DFT results

Formula  Space group  System  Functional  Remark  Result
orthorhombic Al3IrRh2  Cmmm  neutral antisite Rh on the Al sublattice (RhAl) (next to 2 Ir and 6 Rh), 24-atom supercell, elemental reference states  MACE-MPA-0 (machine-learned potential)  -  defect formation energy 2.88 eV
orthorhombic ordered Ta0.5Nb0.5WS4  Pmm2  Mo-on-W substitution (MoW) (site 2 of 2), site fraction 1/4  PBE+D3(BJ)  doubtful  DOS near EF (about ±0.4 eV) 0.421 states/eV per atom
monoclinic ordered GaSe0.75S0.25  Cm  2D form, 1 layer thick  r2SCAN+D3(BJ)  -  electron effective mass m* 0.28 m_0
monoclinic Ge2N4Si  P21/m  neutral Ge-site vacancy (VGe) (site 2 of 2), 28-atom supercell, elemental reference states  DFT (PBEsol)  -  defect formation energy 9.58 eV